Simulation summary

Task: estimate the PBEsol result for HgAl2PbCl4 in C2/m, monoclinic.
Answer: ΔEf -0.78 eV per atom

Task: estimate the r2SCAN result for CsK2RhCl6 in R-3, rhombohedral (at a pressure of 6 GPa).
Answer: lowest zone-center optical phonon frequency (negative if imaginary) 24.62 cm-1